PBEsol+DMFT predicts that a Zn dopant on a Ni site (Zn$_{Ni}$) in ScNi$_{4}$Au (space group F$\bar{4}$3m, #216) (doped with 25% zinc) has a largest lasting moment of a d shell in the paramagnet of 0.073 μB and a largest instantaneous moment of a d shell of 0.979 μB.
PBEsol+DMFT predicts that Mn$_{12}$Si$_{3}$Ge (space group Pm$\bar{3}$m, #221) has a largest lasting moment of a d shell in the paramagnet of 2.297 μB and a largest instantaneous moment of a d shell of 2.745 μB.
PBEsol+DMFT gives ScNbSi (space group P4/nmm, #129) a largest lasting moment of a d shell in the paramagnet of 0.081 μB and a largest instantaneous moment of a d shell of 1.722 μB.
PBEsol+DMFT predicts that a Fe dopant on an Ir site (Fe$_{Ir}$) in La$_{2}$IrGe$_{3}$ (space group Fmmm, #69) (substituted fraction x = 1/4) has a largest lasting moment of a d shell in the paramagnet of 2.081 μB and a largest instantaneous moment of a d shell of 2.418 μB.
PBEsol+DMFT predicts that a neutral native Co interstitial (Co$_{i}$) in Co$_{3}$Te$_{4}$ (space group R$\bar{3}$m, #166) (28 atoms per supercell) has a largest lasting moment of a d shell in the paramagnet of 0.607 μB and a largest instantaneous moment of a d shell of 1.494 μB.
PBEsol+DMFT gives a F dopant on an O site (F$_{O}$) in Sr$_{2}$ZrMnO$_{6}$ (space group Fm$\bar{3}$m, #225) (substituted fraction x = 1/24) (remark: not the ground state) a largest lasting moment of a d shell in the paramagnet of 3.852 μB and a largest instantaneous moment of a d shell of 3.948 μB.
PBEsol+DMFT gives a (100)-oriented IrRh$_{2}$Zn surface (space group I$\bar{4}$m2, #119) (3.8 Å thick film) a largest lasting moment of a d shell in the paramagnet of 0.225 μB, a largest instantaneous moment of a d shell of 1.267 μB and a mass enhancement of the quasiparticles of 1.194.
PBEsol+DMFT predicts that a Sc dopant on a Zr site (Sc$_{Zr}$) in ZrNi$_{2}$P$_{2}$ (space group I4/mmm, #139) (substituted fraction x = 1/5) has a largest lasting moment of a d shell in the paramagnet of 0.033 μB and a largest instantaneous moment of a d shell of 0.953 μB.
PBEsol+DMFT predicts that nickel(II) telluride (space group R3m, #160) has a largest lasting moment of a d shell in the paramagnet of 0.088 μB, a largest instantaneous moment of a d shell of 0.989 μB and a mass enhancement of the quasiparticles of 1.297.
PBEsol+DMFT predicts that KMnCl3 (space group I4/mcm) has a largest lasting moment of a d shell in the paramagnet of 4.836 μB and a largest instantaneous moment of a d shell of 4.852 μB.
PBEsol+DMFT gives a (100)-oriented FePt$_{4}$ surface (space group I4/m, #87) (12.2 Å thick film) a largest lasting moment of a d shell in the paramagnet of 3.020 μB and a largest instantaneous moment of a d shell of 3.138 μB.
PBEsol+DMFT predicts that an Al dopant on an In site (Al$_{In}$) in YCo$_{2}$In (space group Pmma, #51) (substituted fraction x = 1/8) has a largest lasting moment of a d shell in the paramagnet of 0.936 μB and a largest instantaneous moment of a d shell of 1.636 μB.
PBEsol+DMFT gives an Al dopant on a Co site (Al$_{Co}$) in Ca$_{2}$CoC$_{2}$N$_{2}$ (space group Ibam, #72) (substituted fraction x = 1/4) a largest lasting moment of a d shell in the paramagnet of 0.095 μB and a largest instantaneous moment of a d shell of 1.290 μB.
PBEsol+DMFT predicts that FeNi$_{6}$Ag (space group P4/mmm, #123) has a largest lasting moment of a d shell in the paramagnet of 2.456 μB and a largest instantaneous moment of a d shell of 2.705 μB.
PBEsol+DMFT predicts that NbCo2Te3 (space group P21/m) has a largest lasting moment of a d shell in the paramagnet of 0.902 μB and a largest instantaneous moment of a d shell of 1.745 μB.
PBEsol+DMFT predicts that Mo substituting for Ru in RuCuAl (space group F-43m) (6.25% Mo) has a largest lasting moment of a d shell in the paramagnet of 0.649 μB and a largest instantaneous moment of a d shell of 1.927 μB.
PBEsol+DMFT predicts that CuSnO3 (space group Pmma) has a largest lasting moment of a d shell in the paramagnet of 0.922 μB and a largest instantaneous moment of a d shell of 0.969 μB.
PBEsol+DMFT predicts that a Ti dopant on a Cd site (Ti$_{Cd}$) in greenockite (cadmium sulfide) (doped with 5.56% titanium) has a largest lasting moment of a d shell in the paramagnet of 1.916 μB and a largest instantaneous moment of a d shell of 2.108 μB.
PBEsol+DMFT gives a P dopant on a S site (P$_{S}$) (site 5 of 6) in SnNbVS$_{6}$ (space group P3m1, #156) (doped with 4.17% phosphorus) (remark: doubtful: the cells may differ in a second way, such as a distortion that only some of them made, so their differences needn't come from the stated change) a largest lasting moment of a d shell in the paramagnet of 1.097 μB and a largest instantaneous moment of a d shell of 1.996 μB.
PBEsol+DMFT gives BaYCo2O5 (space group P4/mmm) a largest lasting moment of a d shell in the paramagnet of 2.923 μB and a largest instantaneous moment of a d shell of 3.009 μB.
PBEsol+DMFT predicts that a (11$\bar{2}$0)-oriented TaFeB$_{4}$ surface (space group P6/mmm, #191) (4.6 Å thick film) has a largest lasting moment of a d shell in the paramagnet of 0.928 μB, a largest instantaneous moment of a d shell of 1.902 μB and a mass enhancement of the quasiparticles of 2.275.
PBEsol+DMFT predicts that a Zn dopant on a Mn site (Zn$_{Mn}$) in K$_{2}$MnSe$_{2}$ (space group Ibam, #72) (substituted fraction x = 1/6) (remark: not the ground state) has a largest lasting moment of a d shell in the paramagnet of 4.769 μB and a largest instantaneous moment of a d shell of 4.793 μB.
PBEsol+DMFT gives a (11$\bar{2}$0) slab of Hf$_{3}$TiP$_{4}$ (t ≈ 7 Å, outermost P atoms replaced with As) a largest lasting moment of a d shell in the paramagnet of 0.268 μB, a largest instantaneous moment of a d shell of 1.622 μB and a mass enhancement of the quasiparticles of 1.100.
PBEsol+DMFT predicts that a Fe dopant on a Bi site (Fe$_{Bi}$) (7-fold site) in β-bismuth niobate (substituted fraction x = 1/4) has a largest lasting moment of a d shell in the paramagnet of 4.725 μB and a largest instantaneous moment of a d shell of 4.751 μB.
PBEsol+DMFT gives Mn$_{2}$FePdNi$_{2}$ (space group P4mm, #99) a largest lasting moment of a d shell in the paramagnet of 3.760 μB and a largest instantaneous moment of a d shell of 3.872 μB.
PBEsol+DMFT gives a neutral missing S atom (v$_{S}$) in RbFeS$_{2}$O$_{8}$ (space group P$\bar{3}$, #147) (36 atoms per supercell) (remark: not the ground state) a largest lasting moment of a d shell in the paramagnet of 4.733 μB and a largest instantaneous moment of a d shell of 4.758 μB.
PBEsol+DMFT gives a Ge dopant on an O site (Ge$_{O}$) (4-fold site) in perovskite YTiO$_{3}$ (substituted fraction x = 1/24) a largest lasting moment of a d shell in the paramagnet of 0.900 μB and a largest instantaneous moment of a d shell of 1.365 μB.
PBEsol+DMFT predicts that a (001)-oriented ScMnGe surface (space group P4/nmm, #129) (13.4 Å thick film) has a largest lasting moment of a d shell in the paramagnet of 2.268 μB and a largest instantaneous moment of a d shell of 2.807 μB.
PBEsol+DMFT gives a (001)-oriented RuNbO$_{4}$ surface (space group P$\bar{4}$2$_{1}$m, #113) (11.5 Å thick film) a largest lasting moment of a d shell in the paramagnet of 0.596 μB, a largest instantaneous moment of a d shell of 1.488 μB and a mass enhancement of the quasiparticles of 2.176.
PBEsol+DMFT gives a neutral missing Co atom (v$_{Co}$) in CoCuAl$_{3}$ (space group R3m, #160) (35 atoms per supercell) a largest lasting moment of a d shell in the paramagnet of 0.410 μB and a largest instantaneous moment of a d shell of 1.443 μB.
PBEsol+DMFT predicts that a neutral missing F atom (v$_{F}$) (site 3 of 3) in SrCuNiF$_{6}$ (space group C2, #5) (27 atoms per supercell) has a largest lasting moment of a d shell in the paramagnet of 1.932 μB and a largest instantaneous moment of a d shell of 1.949 μB.
PBEsol+DMFT gives Nb$_{2}$CrFe$_{2}$Ru (space group C2/m, #12) a largest lasting moment of a d shell in the paramagnet of 0.541 μB, a largest instantaneous moment of a d shell of 2.004 μB and a mass enhancement of the quasiparticles of 1.462.